* monoclinic HfO$_{2}$ (P2$_{1}$/c), $\mathrm{Sr_{Hf}}$-$\mathrm{V_{O}}$, charge -1, spin 1/2, on the O site with 3 Hf at a mean 2.08 Å, about C1 symmetry, nucleus: Hf with 7 O at 2.03 to 2.25 Å, 3.52 Å from the atom with the most spin: HSE06 (remark: hardly checked against measurements for such a metal; the orbital term is left out, and may be large; the isotropic part lacks core polarization) principal ¹⁷⁷Hf hyperfine value (smallest in size) 14.9 MHz, principal ¹⁷⁷Hf hyperfine value (middle in size) 15.4 MHz, principal ¹⁷⁷Hf hyperfine value (largest in size) 17.1 MHz